Simulation summary

According to DFT (LDA), monoclinic (P21/c) Hf0.5Zr0.5O2 with Y on 3.12% of the cation sites, Sc on 3.12% of the cation sites and compensating vacancies on 1.56% of the O sites (stress-free, one quasi-random Hf15Zr15YScO63 cell) has a one third of the trace of the static dielectric tensor at fixed strain of 18.1, a smallest eigenvalue of the static εr tensor at zero strain change of 15.1, an intermediate principal component of the static permittivity tensor (clamped) of 18.8 and an ε_max^S (static, largest principal value) of 20.5.

At the DFT-r2SCAN level, a Ga atom (neighbours O at 1.78, 1.81 and 1.90 Å; nearest metal Zn at 2.77 Å; 1.73 Å from the defect) with the most spin in its sphere at an O vacancy (charge +1; the missing O was bonded to 2 Ga and 1 Zn; nearest metals Ga at 1.7 Å, Ga at 1.8 Å, Zn at 2.0 Å, In at 3.7 Å and Zn at 3.8 Å) in glassy InGaZnO4 (remark: a learned potential made the glass; this form is never the stable one in HSE06) shows a Ns↑ − Ns↓ in the atom's PAW sphere of 0.057 electrons, an on-site p spin magnetisation within the PAW radius of 0.078 electrons and a d component of the site-projected spin magnetisation (PAW sphere) of 0.009 electrons.

According to RPBE on r2SCAN geometries, Zn on Ta's site in amorphous Ta2N (mean over sites) (remark: not checked against measurements; a learned potential made the glass) has a site-substitution energy against elemental bulk Zn and Ta of 1.51 eV.

According to B3LYP-D4/C-PCM with 12 explicit outer waters, [Cu(C2H3N)(H2O)3]+ in water (tetrahedral, singlet, ligand bound by 1 N; ligand, in any protonation state: acetonitrile) has an average distance between Cu and the ligand's coordinating N of 1.897 Å, an average Cu–OH₂ bond length of 2.180 Å, a total number of HBs donated to the outer solvating waters of 6 and a number of hydrogen bonds accepted from outer-sphere water molecules of 3.

At the transition-state theory on r2SCAN+rVV10 level, HfCl4 adsorbed on a full inhibitor layer of butanethiol (bound by BuSH + OH* → C4H9S* + H2O; 3.3 per nm²) on amorphous HfO2 with 6.7 OH per nm² (1.19 nm² cell, gas at 10 Pa) (remark: not checked against measurements; one patch of a glass that a learned potential made; with estimated vibrations) shows a log10 of the equilibrium fractional coverage of the molecular (non-dissociated) precursor state at 250 °C, ignoring its reactions of -0.2.

According to r2SCAN+rVV10, wurtzite AlN with Li on 4.17% of the cation sites and Si on 8.33% of the cation sites (stress-free, one quasi-random Al42Si4Li2N48 cell) (remark: this method missed its lab check) has a kt² of 6.7 %.

At the r2SCAN+rVV10//rev-vdW-DF2 level, the (301) surface of CoSi in P213 (outer planes as cut: Si/Si/Co/Co at depths of 0.0/0.1/0.4/0.6 Å) (remark: not checked against measurements) shows a work function of 4.62 eV. Measurements on CoSi (P213) find a work function of 4.87 eV (polycrystal).

According to one-shot HSE06 on r2SCAN+rVV10 orbitals and geometries, a substrate-free ZrO2 film with a thickness of 8 cation layers, cut parallel to the (101) plane of the polar Pca21 crystal (polar direction c, 37 Å² surface cell with 1 H⁺ attached to the negative face and 1 NH2⁻ to the positive face) (remark: not checked against measurements; sensitive to the arrangement of H) has an ionization potential change ΔI compared with the bare slab (bulk valence band top to vacuum level, both faces averaged) of -0.53 eV.

According to transition-state theory with Eckart tunneling on ωB97M-V//ωB97X-D3(BJ), TaCl5 + CH3OH → Ta(CH3O)Cl4 + HCl (gas-phase protonolysis) (remark: this method missed its lab check on rates; overstated, as the saddle lies below the reactants) has a log10 rate constant (cm3 molecule-1 s-1, 100 °C, high-P limit) of -12.6, a log10 rate constant (cm3 molecule-1 s-1, 200 °C, high-P limit) of -12.9, a log10 rate constant (cm3 molecule-1 s-1, 300 °C, high-P limit) of -13.0 and a log10 rate constant (cm3 molecule-1 s-1, 400 °C, high-P limit) of -13.0.

At the ωB97X-D3(BJ) level, gaseous GaBr3(py)⁻ (doublet, anion of: tribromo(pyridine)gallium) shows a distance from the gallium centre to a ligand bromine atom of 2.341 Å, a r(Ga-N) of 1.903 Å, a smallest angle between two Ga–Br bonds at the same Ga atom of 108 degrees, a ∠(Br–Ga–Br)_max of 111 degrees, a minimum bond angle θ(Br–Ga–N) of 108 degrees and a largest Br–Ga–N bond angle of 110 degrees.

According to rev-vdW-DF2 on r2SCAN+rVV10 geometries, the reaction Si-N + HF → Si-F + H-N of one molecule with one Si-N bond in amorphous hydrogenated silicon carbonitride (a-SiCN:H) containing 21 at.% hydrogen (Si46N32C26H28 model) (at one 1.79 Å Si–N bond selected for a low-energy product, attacked Si coordinated by 1 H and 3 N, leaving N by 3 Si at 89° and 120° to that bond) (remark: barely checked against measurements; the glass is a bond-switching model; this glass's gap and easiest reactions may be those of defects; probably about 0.2 eV too low, to judge by coupled cluster on molecules; the highest of 2 saddles) has a TS energy (relative to the isolated molecule and bare glass) of 0.25 eV and an Ea (from the molecule's lowest state next to the bond) of 0.89 eV.

According to DFT-r2SCAN, the Σ3 (111)[1-10] symmetric tilt grain boundary in bcc W (pulled along its normal at 0 K with the lateral lattice held, 30-site bicrystal 4.5 Å across at its narrowest with boundaries 14 Å apart, 520 eV cutoff, strain counted from the clean bicrystal's length, tension positive) (remark: not fully relaxed) has an axial stress at an applied strain of 24% of 29.9 GPa.